Calculated properties

| Formula | Symmetry | System | Functional | Result | experiment |
|---|---|---|---|---|---|
| ZrTi₂C | C2/m | - | DFT (r2SCAN) | D_calc 5.12 g cm⁻³; formation energy ΔEcp relative to the most competing phases 116 meV per atom; crystal binding energy relative to isolated atoms 6.12 eV/atom; DOS at EF 0.67 per eV per atom | - |
| Ir₂Au₃ | Pmmn | - | DFT (r2SCAN) | enthalpy of formation 0.03 eV/atom | - |
| B5C2 | P21/c | - | DFT (r2SCAN) | enthalpy of formation -0.11 eV/atom | - |
| Mn2CuAl | P4/mmm | - | DFT (r2SCAN) | D_calc 6.07 g cm⁻³; formation energy ΔEcp relative to the most competing phases 87 meV per atom; crystal binding energy relative to isolated atoms 3.62 eV/atom; DOS at EF 0.56 per eV per atom | - |
| W₂RuSi₃ | P4mm | - | DFT (r2SCAN) | calculated band gap Eg 0.00 eV | - |
| LiAg₂VO₄ | Pc | - | DFT (r2SCAN) | D_calc 5.31 g cm⁻³; formation energy ΔEcp relative to the most competing phases 13 meV per atom; crystal binding energy relative to isolated atoms 4.60 eV/atom | - |
| GeAs₂S₅ | Pba2 | - | r²SCAN+rVV10 | enthalpy of formation -0.20 eV/atom | - |
| TiV₂O₄ | P3̄m1 | - | r²SCAN+U | enthalpy of formation -2.52 eV/atom | - |
| Y2Cu2O5 | Pbam | - | r²SCAN+U | bulk modulus K 149 GPa | - |
| Ag₂HfGeO₅ | P2₁/c | - | r²SCAN+rVV10 | mean atomic volume 13.1 A^3/atom | - |
| LiMgPdSn-type MnFeCoGe | - | (210)-oriented surface | DFT (r2SCAN) | vacuum work function 4.20 eV | - |
| NaWSi₂ | P2₁/c | - | DFT (r2SCAN) | calculated band gap Eg 0.00 eV | - |
| Fe₂Ru₃Al | P4/mmm | - | DFT (r2SCAN) | magnetic moment 0.00 Bohr magnetons per atom | - |
| AuAl | I4₁/amd | - | DFT (r2SCAN) | filled d-band upper edge position -3.80 eV | - |
| CaLa₂IrO₆ | P1̄ | - | DFT (r2SCAN) | largest atomic magnetic moment 0.45 μB; saturation magnetization 0.00 T; min(E_non-FM) − EFM -6 meV per magnetic atom | - |
| Na3Si3N5 | Cm | - | hybrid DFT (HSE06) | mean atomic volume 11.5 A^3/atom | - |
| SrBiCoSbO₆ | Ama2 | - | r²SCAN+U | mean atomic volume 15.2 A^3/atom | - |
| Cu₃RuS₈ | R3̄ | - | optB86b-vdW | magnetic moment 0.00 Bohr magnetons per atom | - |
| LuInF₆ | Fm3̄m | (100)-oriented surface | DFT (r2SCAN) | ionisation energy 9.30 eV | - |
| FeCo5Al6As2 | Cm | - | DFT (r2SCAN) | enthalpy of formation -0.32 eV/atom | - |
| WBi3 | Pnma | - | r²SCAN+rVV10 | enthalpy of formation 0.38 eV/atom | - |
| Cu6GeWS8 | F-43m | - | DFT (r2SCAN) | first-step O₂ uptake by mass 2.7 % | - |
| GeV₄O₈ | F4̄3m | - | DFT (r2SCAN) | D_calc 4.81 g cm⁻³; formation energy ΔEcp relative to the most competing phases 119 meV per atom; crystal binding energy relative to isolated atoms 5.84 eV/atom | - |
| Pr₃Ni₄As₄ | Immm | - | DFT (r2SCAN) | mean atomic volume 18.4 A^3/atom | - |
| SrFe₄V₂O₁₂ | R3m | - | r²SCANh | enthalpy of formation -2.26 eV/atom | - |
| HoMnPS | P4/nmm | - | r²SCAN+rVV10 | enthalpy of formation -1.44 eV/atom | - |
| La₃MoAs₅ | P1 | - | r²SCAN+rVV10 | enthalpy of formation -1.23 eV/atom | - |
| Mn₂CoAl₃ | C2/m | - | DFT (r2SCAN) | bulk modulus K 120 GPa | - |
| ZnTiSb₂O₆ | Pc | - | r²SCAN+rVV10 | enthalpy of formation -2.01 eV/atom | - |
| FeO | Pm-3m | - | r²SCAN+U | modulus of rigidity (G) 81 GPa; elastic modulus 209 GPa | FeO (cubic, Fm-3m): shear modulus = 46.8 GPa (single crystal, isotropic average, zero-pressure intercept of linear fit below 4.7 GPa, GHz ultrasonic interferometry) |
| TbRuO4 | P21/c | - | DFT (r2SCAN) | mean atomic volume 12.0 A^3/atom | - |
| Gd₂Si₂O₇ | P2₁/c | (101̄)-oriented surface | DFT (r2SCAN) | surface energy per unit area 0.73 J/m2 | - |